With HSE06, we obtain for a Si vacancy defect near the (001) Si/Si$_{4}$O$_{5}$N$_{2}$ interface (1.0 Å into the Si from interface 1, at a site bonded to 1 O + 3 Si) (remark: one site in one model; a nearby site is lower; a lower state of another sort isn't counted; not converged with the cell's size; this method missed its lab check) an effective correlation energy U (charge -1) of 0.08 eV.
Calculations on interstitial In near the interface of amorphous Al2O3 on amorphous InGa3Zn2O8 (1.7 Å into the amorphous InGa3Zn2O8 from interface 1, bonded to 5 O at charge +3, bonded to 3 O + 1 Zn at charge +1) with TASK (remark: one site in one model; includes a wider rearrangement of the stack; not converged with the cell's size; the same calculation in HSE06 missed its lab check) yield an effective correlation energy U (charge +2) of -1.76 eV.
With r²SCAN, we obtain for interstitial hydrogen close to the interface of o-HfO$_{2}$(100) with amorphous Al$_{2}$O$_{3}$ (0.2 Å into the amorphous Al2O3 from interface 1, bonded to 1 O at charge +1, bonded to 2 Al at charge -1) (remark: one site in one model; the H stays a proton, with its electrons on the stack's own atoms; its depth differs with its charge; the same calculation in HSE06 missed its lab check) an effective correlation energy U (charge 0) of -2.81 eV.
With TASK, we obtain for near-interfacial V_O in an amorphous La$_{2}$O$_{3}$/HfO$_{2}$ bilayer, both layers amorphous (2.3 Å into the amorphous HfO2 from interface 1, at a site bonded to 3 Hf) (remark: one site in one model; not converged with the cell's size; a lower structure may be missing; the same calculation in HSE06 missed its lab check) an effective correlation energy U (charge +1) of 0.31 eV.
Calculations on interstitial oxygen near the 4H-SiC(11$\bar{2}$0)/SiO$_{2}$ interface (3.5 Å into the amorphous SiO2 from interface 1, bonded to 1 O + 1 Si at charge +1, bonded to 2 Si at charge -2) with r²SCAN (remark: one site in one model; the defect moves or rebonds away from this site; not converged with the cell's size; its depth differs with its charge; the same calculation in HSE06 missed its lab check) yield an effective correlation energy U (charge -1) of -1.03 eV.
With r²SCAN, we obtain for an N vacancy near the SiO$_{2}$/Al$_{0.25}$Ga$_{0.75}$N interface, polar faces of Al$_{0.25}$Ga$_{0.75}$N (5.8 Å into the Al0.25Ga0.75N from interface 2, the N face, (000-1), of Al0.25Ga0.75N against SiO2, at a site bonded to 2 Al + 2 Ga) (remark: one site in one model; includes a wider rearrangement of the stack; the same calculation in HSE06 missed its lab check) an effective correlation energy U (charge +1) of 2.48 eV and an effective correlation energy U (charge 0) of 0.27 eV.
With r²SCAN, we obtain for H_i close to the Si(111)–SiO$_{2}$ boundary (0.1 Å into the amorphous SiO2 from interface 1, bonded to 2 Si at charge +1, bonded to 1 Si at charge -1) (remark: one site in one model; its rebonding leaves an atom further out short of a bond; the same calculation in HSE06 missed its lab check) an effective correlation energy U (charge 0) of -0.11 eV.
With HISS, we obtain for interstitial hydrogen close to the interface of o-Hf$_{0.5}$Zr$_{0.5}$O$_{2}$(100) with amorphous Al$_{2}$O$_{3}$ (6.5 Å into the orthorhombic Hf0.5Zr0.5O2 from interface 1, bonded to 1 O at charge +1, bonded to 1 Hf + 1 Zr at charge -1) (remark: one site in one model; the H stays a proton, with its electrons on the stack's own atoms; its depth differs with its charge; the same calculation in HSE06 missed its lab check) an effective correlation energy U (charge 0) of -2.87 eV.
With HISS, we obtain for interstitial O$_{2}$ in amorphous In-Ga-O (In:Ga = 1:5) (at a site beside a void where it rests at charge 0 as a triplet O2 molecule, with O bonded to no metal, and O bonded to no metal) (remark: a learned potential made the glass; not checked against measurements, and a related check on crystals missed; one site in one model) an effective correlation energy U of 0.77 eV.
With r²SCAN, we obtain for In interstitial near the amorphous Al$_{2}$O$_{3}$/amorphous InGaZn$_{4}$O$_{7}$ interface (1.6 Å into the amorphous InGaZn4O7 from interface 2, bonded to 5 O at charge +3, bonded to 4 O + 1 Zn at charge +1) (remark: one site in one model; includes a wider rearrangement of the stack; the defect moves or rebonds away from this site; not converged with the cell's size; its depth differs with its charge; the same calculation in HSE06 missed its lab check) an effective correlation energy U (charge +2) of -0.57 eV.
With r²SCAN, we obtain for Ga on Si's site near the interface of Si3N4 on the polar faces of Al0.25Ga0.75N (2.8 Å into the amorphous Si3N4 from interface 2, the N face, (000-1), of Al0.25Ga0.75N against Si3N4, at a site bonded to 4 N) (remark: one site in one model; not converged with the cell's size; the same calculation in HSE06 missed its lab check) an effective correlation energy U (charge -1) of 3.29 eV and an effective correlation energy U (charge -2) of -0.77 eV.
Calculations on vacant N site near the junction of Si$_{3}$N$_{4}$ with the (111) surface of Si (2.4 Å into the amorphous Si3N4 from interface 1, at a site bonded to 3 Si) with HSE06 (remark: one site in one model; the defect moves or rebonds away from this site; this method missed its lab check) yield an effective correlation energy U (charge 0) of -2.82 eV.
With TASK, we obtain for N interstitial near the amorphous HfO$_{2}$/amorphous In$_{3}$GaZn$_{2}$O$_{8}$ interface (0.6 Å into the amorphous In3GaZn2O8 from interface 2, bonded to 2 O at charge +3, bonded to 2 Hf + 1 In + 1 O at charge -1) (remark: one site in one model; includes a wider rearrangement of the stack; not converged with the cell's size; the same calculation in HSE06 missed its lab check) an effective correlation energy U (charge +2) of 0.00 eV, an effective correlation energy U (charge +1) of -0.83 eV and an effective correlation energy U (charge 0) of 1.43 eV.
Calculations on a near-interface Si vacancy, HfO$_{2}$/SiO$_{2}$ on (001) Si$_{0.75}$Ge$_{0.25}$ strained to the Si lattice (1.6 Å into the Si0.75Ge0.25 from interface 4, the lower (001) face of Si0.75Ge0.25 against SiO2, at a site bonded to 4 Si) with HSE06 (remark: one site in one model; includes a wider rearrangement of the stack; not converged with the cell's size; this method missed its lab check) yield an effective correlation energy U (charge -1) of 0.47 eV.
With r²SCAN, we obtain for an N vacancy near the interface of Si3N4 on the polar faces of GaN (2.2 Å into the amorphous Si3N4 from interface 2, the N face, (000-1), of GaN against Si3N4, at a site bonded to 3 Si) (remark: one site in one model; not converged with the cell's size; the same calculation in HSE06 missed its lab check) an effective correlation energy U (charge 0) of 0.57 eV.
Calculations on interstitial O near the interface of amorphous HfO2 on amorphous InGaZn4O7 (2.4 Å into the amorphous HfO2 from interface 1, bonded to 3 Hf + 1 O at charge +2, bonded to 4 Hf at charge -2) with HSE06 (remark: one site in one model; includes a wider rearrangement of the stack; the defect moves or rebonds away from this site; not converged with the cell's size; its depth differs with its charge; this method missed its lab check) yield an effective correlation energy U (charge 0) of 2.47 eV.
Calculations on a Mo vacancy near the interface of amorphous HfO2 on monolayer MoS2 (3.1 Å into the monolayer MoS2 from interface 2, at a site bonded to 6 S) with HSE06+D3(BJ) (remark: one site in one model; the carrier is trapped on other atoms nearby; not converged with the cell's size; this method missed its lab check) yield an effective correlation energy U (charge 0) of -0.37 eV, an effective correlation energy U (charge -1) of 0.55 eV and an effective correlation energy U (charge -2) of 0.69 eV.
With HSE06, we obtain for a near-interface Ge vacancy in pseudomorphic Ge on Si(001) (5.1 Å into the Ge from interface 1, at a site bonded to 4 Ge) (remark: one site in one model; this method missed its lab check) an effective correlation energy U (charge -1) of 0.21 eV.
With r²SCAN, we obtain for a Si vacancy near the interface of HfO2/SiO2 on Si(110) (2.7 Å into the Si from interface 4, the lower (110) face of Si against SiO2, at a site bonded to 4 Si) (remark: one site in one model; a nearby site is lower; a lower state of another sort isn't counted; the same calculation in HSE06 missed its lab check) an effective correlation energy U (charge -1) of 0.41 eV.
With HSE06, we obtain for In replacing P near the interface of Al$_{2}$O$_{3}$ on In-terminated InP(001) (1.1 Å into the InP from interface 2, the lower cation-terminated (001) face of InP against Al2O3, at a site bonded to 4 In) (remark: one site in one model; includes a wider rearrangement of the stack; this method missed its lab check) an effective correlation energy U (charge +3) of -0.03 eV, an effective correlation energy U (charge +2) of 0.94 eV, an effective correlation energy U (charge +1) of -0.23 eV, an effective correlation energy U (charge 0) of 0.52 eV and an effective correlation energy U (charge -1) of 0.23 eV.
With HSE06, we obtain for a P vacancy near the interface of pseudomorphic In0.5Ga0.5P on GaAs(001) (3.5 Å into the In0.5Ga0.5P from interface 1, at a site bonded to 2 Ga + 2 In) (remark: one site in one model; includes a wider rearrangement of the stack; not converged with the cell's size; this method missed its lab check) an effective correlation energy U (charge -2) of -0.05 eV.
Calculations on a missing arsenic atom near the interface of Al$_{0.25}$Ga$_{0.75}$As coherently grown on GaAs(001) (2.1 Å into the Al0.25Ga0.75As from interface 1, at a site bonded to 1 Al + 3 Ga) with TASK (remark: one site in one model; not converged with the cell's size; the same calculation in HSE06 missed its lab check) yield an effective correlation energy U (charge 0) of -0.03 eV, an effective correlation energy U (charge -1) of 0.54 eV and an effective correlation energy U (charge -2) of -0.04 eV.
Calculations on near-interfacial V_O in an amorphous Y$_{2}$O$_{3}$/SiO$_{2}$ bilayer, both layers amorphous (2.7 Å into the amorphous Y2O3 from interface 1, at a site bonded to 4 Y) with HSE06 (remark: one site in one model; not converged with the cell's size; this method missed its lab check) yield an effective correlation energy U (charge -1) of 0.62 eV.
With DD-PBE0, we obtain for amorphous indium gallium zinc oxide (In:Ga:Zn = 2:1:1 in atomic ratio) with interstitial oxygen (at a site where it rests at charge 0 as a peroxide ion, with O bonded to In at 2.18 Å, Ga at 2.19 Å, In at 2.24 Å, and O bonded to In at 2.11 Å) (remark: a learned potential made the glass; not checked against measurements, and a related check on crystals missed; a single hole may be bound too weakly; one site in one model; a lower form of another sort isn't counted) an effective correlation energy U of -1.44 eV.